First-principles data

r²SCAN run on Li2Cu3Zn [R-3m], (02-21) surface finished: work function = 3.82 eV
r2SCAN+rVV10 run on CuMgInTe3 [Cm] finished: electrons' distance to the next band at their edge = 1.70 eV, holes' least distance to the next band, among the states near their edge = 0.04 eV, hole mass in the lightest direction = 0.23 mₑ, hole mass in the heaviest direction = 12.64 mₑ, distance from the holes' edge to the other spin's = 0.00 eV, holes' distance to the next band at their edge = 0.09 eV
r²SCAN run on marcasite FeTe2 finished: magnetic moment = 0.00 μB per atom
the study of adsorption in HSE06 (starting from r2SCAN+rVV10's structures) run on ZrSe2S [P21/m], (001) surface finished: adsorption energy of CO by HSE06 = 0.02 eV
r²SCAN run on Sc4AgAlSi4 [P4/m], (201) surface finished: work function = 4.04 eV
r²SCAN run on CuMgF5 [C2/c] finished: density = 3.75 g/cm³, energy above competing phases = 57 meV/atom, cohesive energy = 3.96 eV/atom
r2SCAN+rVV10 run on LaNi4Pt [Cmmm] finished: formation energy = -0.44 eV per atom
the study of a defect (r2SCAN+rVV10, against HSE06's band edges) run on In4As3P [Pmm2], interstitial Ga finished: defect's formation energy in mid-gap, under the growth that favours it = 1.94 eV, interstitial's formation energy in mid-gap, from its element = 1.62 eV